| Crystal | Space group | System | Functional | Remark | Result |
|---|---|---|---|---|---|
| the aqueous oxidation of the Si-Sn bond of Si(OH)3-SnH3 (a cluster model of SiGeSn) by peracetic acid | - | 3 further explicit waters, etchant at 1 mol/L, a second alternative to the lowest path found, multistep oxidation | ωB97M-V/SMD//B3LYP-D4 | this method missed its lab check | ΔG‡ at 25 °C (maximum rise in G from the reactants or any prior minimum) 74.7 kJ mol⁻¹ |
| bond cleavage in adsorbed MoOBr2 yielding MoOBr* + Br* on the Mo/Si termination of tetragonal MoSi2(110) | - | - | rev-vdW-DF2 | - | r(Mo···Br) of the scissile bond in the transition structure 4.72 angstrom; rigid-slab imaginary frequency at the first-order saddle point, given as a positive number 48 cm-1; total net Bader charge of the adsorbed species in the TS geometry -1.25 e; ZPE correction to the forward barrier -0.02 eV |
| H2 adsorbed on Al-terminated θ-CuAl2(001) precovered with 7.5 I per nm² | - | 1.46 nm² cell | rev-vdW-DF2 | this method missed its lab check on clean surfaces; the surface itself rearranges; may include a further rebuilding of the surface | adsorbate binding energy (negative = attractive) -0.06 eV; change in adsorption energy relative to the clean surface (positive = weaker binding) -0.01 eV |
| ordered Hf0.5Zr0.5O2 | Pc, #7 | defect pair of tungsten replacing hafnium and gallium replacing hafnium (W_Hf–Ga_Hf), atomically ordered alloy, global-minimum geometry for each charge state q | HSE06 hybrid DFT | the supercell may bias an open shell's anisotropy; it may have changed its form; not checked against measurements | CTL (+1/0) referenced to the valence band edge, +2% in-plane biaxial strain on (001) 3.428 eV |
| hydroxylated α-Al2O3(0001), with 15.3 bridging OH per nm² | - | band of the antisymmetric C-H stretch of CH2 bonded to C and Ru (2 modes per cell) at the reacting site after the step Ru(dmbd)(CO)3 → Ru(dmbd)(CO)2* + CO (dmbd = 2,3-dimethylbutadiene), 1.4 nm² cell | r²SCAN+rVV10 | not checked against measurements; the product may have lower forms | IR intensity per cell from the dynamic dipole normal to the surface 0.1 km/mol |
| gaseous ethylamine (EtNH2) | - | C atom (bonded to 2 H, N and C), in the isolated-molecule limit | CCSD(T) with a fixed core hole on r²SCAN+rVV10 geometries | - | C 1s core-level shift with respect to C bound to 4 H atoms in gaseous CH4 0.62 eV |
| wurtzite gallium nitride | P63mc, #186 | defect pair of a fluorine interstitial defect and beryllium replacing gallium (F_i–Be_Ga), charge 0, atom: N with 1 F at 1.54 Å and 3 Ga at 1.94 to 2.00 Å, 1.5 Å from the defect | r²SCAN ΔSCF | such values missed their lab check | initial-state component of the nitrogen 1s XPS chemical shift, referenced to the defect-free host 2.17 eV |
| reaction Cu(P(CH3)3)(acac)* → Cu(acac)* + P(CH3)3* on Al/Cu-terminated η2-CuAl(001) (axes b < c < a) | - | acac: acetylacetonate | optB88-vdW//rev-vdW-DF2 | the same calculation in rev-vdW-DF2 missed its lab check | barrier height from the adsorbed reactant to the transition state 0.76 eV; transition-state energy relative to the gas-phase reactant -2.73 eV |
| SiH2I2 on Si-terminated IrSi(011) (cell axes b < a < c) pre-covered with 19.1 Ir/nm² | - | 1.57 nm² of surface per periodic cell | r²SCAN+rVV10//rev-vdW-DF2 | the same calculation in rev-vdW-DF2 missed its lab check on clean surfaces; it may split as it lands | adsorbate binding energy (negative = attractive) -1.84 eV |
| Zn2SnO4 (P4122) with Ce on 6.25% of the Sn sites (7.7×10²⁰ cm⁻³) | - | periodic array of neutral dopants, at the undoped r2SCAN lattice, no spin-orbit coupling | LAK on r²SCAN geometries | the same calculation in HSE06 missed its lab check; other states lie between the host-like edges | calculated bandgap shift upon doping, measured between the host-like band edges 0.098 eV |
| hydroxylated rutile SnO2(110) with 4.7 terminal OH and 4.7 bridging OH per nm² | - | reaction O-H* + TiCl4 → O-TiCl3* + HCl (first ligand exchange), cell cross-section 1.29 nm² parallel to the surface | rev-vdW-DF2//r²SCAN+rVV10 | not checked against measurements; sensitive to the slab's thickness | pre-reaction adsorption energy, negative when bound -0.62 eV; reaction energy from separated reactants to separated products -0.24 eV; product-complex energy relative to the separated reactants (products adsorbed, not yet desorbed) -0.33 eV |
| pristine Al(111) | - | C atom (in C8H13Pt; bonded to H, 2 C and Pt; one of 4 alike) of the adsorbed product of the step Pt(MeCp)Me3 → Pt(MeCp)Me2* + Me*, adsorption density 0.91 nm⁻² | PBEsol ΔSCF on r²SCAN+rVV10 geometries | its lab check passed, but had no case like this; the product may have lower forms | C 1s core-level binding energy relative to EF (calibrated against one experimental peak) 284.57 eV |
| hydroxylated monoclinic HfO2(-111), with 2.3 terminal OH and 2.3 bridging OH per nm² | - | N atom (bonded to 2 C and Ta; one of 5 alike) of intact adsorbed Ta(NMe2)5, coverage 0.76 per nm² | PBEsol ΔSCF on r²SCAN+rVV10 geometries | not checked against measurements; at best metastable, as a reacted form is lower | N 1s core-level shift referenced to N with 2 C neighbours and one Ta neighbour in Ta(NMe2)5 vapour, averaged over 5 such atoms -0.74 eV |
| reaction Al(C2H5)2(EtCp)* → Al(C2H5)2* + (EtCp)* on Al-terminated NiAl(100) | - | - | r²SCAN+rVV10//rev-vdW-DF2 | the same calculation in rev-vdW-DF2 missed its lab check | transition-state energy relative to the gas-phase reactant -2.42 eV |
| the reaction Rh(cod)(Cp)* → Rh(cyclo[CCH2CH2CHCHCH2CH2CH])(Cp)* + H* on Rh(211) precovered with 1.1 (Cp) per nm² | - | 1.78 nm² cell, cod: 1,5-cyclooctadiene | r²SCAN+rVV10//rev-vdW-DF2 | the same calculation in rev-vdW-DF2 missed its lab check on clean surfaces' barriers; the slab's lower magnetic state isn't used | transition-state energy relative to the gas-phase reactant -2.61 eV; TS energy shift, covered minus clean surface, gas-referenced 0.83 eV |
| monoclinic arsenic triselenide | P21/c, #14 | cobalt interstitial defect (Co_i) | G0W0@r²SCAN + r²SCAN+rVV10 relaxation energies | a lower state may be missing; less sure for a partly filled d or f shell; a charge may not be stable; not converged with the cell's size; not checked against measurements | charge-state transition level (0/−1) referenced to the VBM 1.43 eV |
| clean TiN(100) slab | - | gain peak (mostly the antisymmetric deformation of CH3 bonded to Si; the higher in wavenumber of 2 such) in the infrared difference spectrum (after less before, reacting groups only, field normal to the surface, 20 cm-1 line width) of the step SiMe3Cl → SiMe3* + Cl*, cell covering 1.2 square nanometres | r²SCAN+rVV10 | not checked against measurements; the product may have lower forms | IR intensity gained per cell (single-line equivalent at equal height) 1.1 km/mol |
| amorphous In-Zn oxide (In:Zn = 2:1) | - | Zn atom (bonded to 4 O at 1.93 to 2.13 Å), defect-free, quenched sample 5 | LAK on r²SCAN geometries | such values missed their lab check; a learned potential made the glass | ⁶⁷Zn quadrupole coupling C_Q (eQV_zz/h) -21.0 MHz |
| loss of one H atom from adsorbed N2H4 to the Ru(0001) surface, leaving NH2NH* and H*, at a PF3 precoverage of 2.9 per nm² | - | 1.02 nm² of surface per periodic cell | r²SCAN+rVV10//rev-vdW-DF2 | the same calculation in rev-vdW-DF2 missed its lab check on clean surfaces' barriers | barrier height from the adsorbed reactant to the transition state 1.06 eV; Ea,rev (from separately adsorbed products) 1.69 eV; TS energy shift, covered minus clean surface, gas-referenced -0.14 eV |
| sinoite (disilicon dinitride oxide) | - | defect pair of phosphorus replacing silicon and carbon replacing nitrogen (P_Si–C_N), minimum-energy configuration at every charge state | HSE06 hybrid DFT | not checked against measurements | ΔE^f (q = 0, hydrostatic, ΔV/V0 = -1.5%) -12 meV; ΔE^f (q = 0, hydrostatic, ΔV/V0 = +1.5%) 11 meV; ΔE_form (-2% biaxial strain, (001) plane, q = 0) -67 meV; ΔE_form (+2% biaxial strain, (001) plane, q = 0) 59 meV; strain-induced shift in formation energy for charge state q = 0, uniaxial stress along [100], ε = -1% -27 meV; strain-induced shift in formation energy for charge state q = 0, uniaxial stress along [100], ε = +1% 26 meV |
| O diffusion along the Ru(0001)/Ti-terminated TiN(111) coincidence interface | - | coincidence-site match of 16:13 surface cells, θ = 13.9°, TiN strain 0.3%, 0.3% | DFT (PBEsol) | the same calculation in r2SCAN missed its lab check; an idealized interface | ΔE_sub of O relative to the most stable O state there 1.52 eV; energy of the O interstitial relative to the lowest-energy O configuration there 0.00 eV |
| zinc-blende gallium phosphide | F-43m, #216 | hydrogen interstitial defect (H_i), trigonal C_3v center, charge q = +1 | PBEsol at r²SCAN's lattice | - | defect bond length d_H-P from a single-k-point calculation in the 64-site supercell 1.437 angstrom |
| amorphous InGaZnO_x (In/Ga/Zn molar ratio 1/3/6) | - | O atom (bonded to 2 Ga and 1 Zn; 3.05 Å from the defect) at an O vacancy (charge 0; the missing O was bonded to 1 Ga and 3 Zn; nearest metals Ga at 1.4 Å, Zn at 1.7 Å, Zn at 1.8 Å, Zn at 2.5 Å and Zn at 3.5 Å) | HSE06 on r²SCAN geometries | such values missed their lab check; a learned potential made the glass | nuclear quadrupole coupling constant C_Q of ¹⁷O 4.23 MHz |
| amorphous oxide of Ga and Zn in the atomic ratio 1:5 | - | Zn atom (bonded to 4 O at 1.92 to 2.07 Å) (the lower in coupling of 2 such), quenched sample no. 5, free of defects | r²SCAN with semicore states | such values missed their lab check; a learned potential made the glass | ⁶⁷Zn quadrupole coupling C_Q (eQV_zz/h) 18.1 MHz |
| Mo substituting for Si at the (112)[1-10] symmetric tilt grain boundary in C11b WSi2 | - | one solute atom per 0.82 nm² | r2SCAN meta-GGA | not checked against measurements | Rice-Wang change in work of separation per solute atom, solute at its most stable site on either fracture surface (negative if embrittling) 0.12 eV; ΔW_sep (solute at its lowest-energy fracture-surface site) 0.02 J m⁻²; surface segregation energy from a substitutional site in bulk WSi2, solute at its most stable site on either fracture surface (negative if bound) -2.70 eV |
| hexagonal lanthanum oxide | P-3m1, #164 | defect pair of nitrogen replacing oxygen and nitrogen replacing oxygen (N_O–N_O), charge +2, spin 1, on the O site with 6 La at a mean 2.73 Å and the O site with 4 La at a mean 2.39 Å, about Cs symmetry | r²SCAN on HSE06 geometries | such values missed their lab check; not corrected for spin contamination; values under 150 MHz may be the supercell's | DSS 19221 MHz; magnitude of the spin-spin contribution to the fine-structure parameter E 75 MHz |
| gas-phase dissociative ionization e⁻ + As(NH2)(NHtBu)2 → As(NHtBu)2⁺ + NH2 + 2 e⁻ | - | - | B2GP-PLYP-D3(BJ)//ωB97X-D3(BJ) | not checked against measurements | thermodynamic energy threshold E_thr at 0 K 8.36 eV |
| C_i near the interface of nitrided SiO2 with polar-face 4H-SiC | - | 5.4 Å into the 4H-SiC from interface 2, the C face, (000-1), of 4H-SiC against nitrided SiO2, bonded to 1 C + 2 Si at charge +2, bonded to 4 Si at charge -2 | HSE06 hybrid DFT | one site in one model; this method missed its lab check | Franck–Condon level for +2 → +1 above the valence band top of 4H-SiC 1.28 eV; lattice relaxation energy following the vertical +2 → +1 transition 0.54 eV; Franck–Condon level for +1 → +2 above the valence band top of 4H-SiC 0.21 eV; lattice relaxation energy following the vertical +1 → +2 transition 0.54 eV; ΔQ between the relaxed geometries of charge states +2 and +1 1.2 amu^½ Å |
| copper (Cu) | Fm-3m, #225 | ordered alloy with Zn substituting for 1 of 16 Cu atoms, Cu15Zn (neutral, Im-3m), loaded in tension along [110] with the transverse and shear stresses relaxed | RPBE | - | σ_true (tension, ε = 1%) 1.13 GPa; σ_true (tension, ε = 2.5%) 2.51 GPa; σ_true (tension, ε = 5%) 3.88 GPa; σ_true (tension, ε = 6.2%) 4.18 GPa; σ_true (tension, ε = 7.5%) 4.25 GPa; σ_true (tension, ε = 8.8%) 4.16 GPa |
| oxygen interstitial near the heterointerface of an amorphous Al2O3 film on amorphous In3GaZn2O8 | - | charge-dependent bonding (0: 1 Al + 1 O, -2: 3 Al), 5.6 Å within a-Al2O3 from interface 1 | HSE06 hybrid DFT | one site in one model; this method missed its lab check; includes rebonding | ΔQ between the relaxed geometries of charge states 0 and -2 11.7 amu^½ Å |
| hafnon (hafnium silicate) | - | scandium replacing hafnium (Sc_Hf), net magnetization 2 μB (q = +1), 1 μB (q = 0) | HSE06 hybrid DFT | the same atoms are lower as another defect; from an extrapolated curve; such values missed their lab check | E(q = +1, Req of q = 0) − E(q = +1, Req of q = +1) 0.91 eV; Huang-Rhys parameter for charge state +1, from the relaxed geometry of charge state 0 23 |
| gaseous WO2(OtBu)2 | - | name: bis(tert-butoxo)dioxotungsten | binary-encounter-Bethe (BEB) theory on Hartree-Fock orbitals with an ωB97M-V threshold | not checked against measurements | 100 eV total electron ionisation (EI) cross-section 28.1 Å²; 200 eV total electron ionisation (EI) cross-section 23.3 Å²; 500 eV total electron ionisation (EI) cross-section 14.1 Å²; 1000 eV total electron ionisation (EI) cross-section 8.69 Å² |